Simulation summary

crystal & system & theory & remark & result \\
\hline
Pca2_1 ZrO₂ (001) slab in vacuum (6 cation layers) & 4 adsorbed H₂O per face in a 27 Å² cell, negative face given 1 H⁺ taken from the positive face, polar direction c & r2SCAN on r2SCAN+rVV10 geometries & not checked against measurements & surface energy γ (mean of both faces, relative to the crystal and free H2O at 0 K) -0.97 J m-2; energy above the monoclinic bulk (space group P21/c), with H₂O referenced to the free molecule at 0 K -219.6 meV per cation; energy of the uncleaved crystal above the bulk monoclinic phase (space group P21/c) 50.0 meV per cation \\
Pca2_1 Hf₀.₅Zr₀.₅O₂ (110) slab in vacuum (8 cation layers) & polar axis c, Hf and Zr in alternate planes, in-plane lattice relaxed, with areas as cut, bare & PBEsol in Quantum ESPRESSO on r2SCAN+rVV10 geometries & not checked against measurements & surface energy γ (mean of both faces) 1.58 J m-2 \\
isolated slab with 5 metal-atom layers built from bulk antipolar Pbca HfO₂ in the (211) orientation & indexed to lattice parameters 10.0, 5.2 and 5.0 Å, clean slab with relaxed in-plane lattice vectors, areas of the bulk-truncated slab & r2SCAN on r2SCAN+rVV10 geometries & not checked against measurements & surface energy γ (mean of both faces) 1.34 J m-2; total energy relative to the bulk m-phase (P21/c) 419.8 meV per cation; energy of the uncleaved crystal above the bulk monoclinic phase (space group P21/c) 44.1 meV per cation; vacuum-level difference ΔE_vac between the two sides (absolute value) 0.00 eV \\